Simulation summary

At the PBEsol at r²SCAN's lattice level, C on O's site next to Ti on Hf's site in HfO2 [Pca21] (charge -2, at a 4-fold site of O, C1 symmetry) shows a bond length r(C–Ti) in the defect centre of 1.872 Å.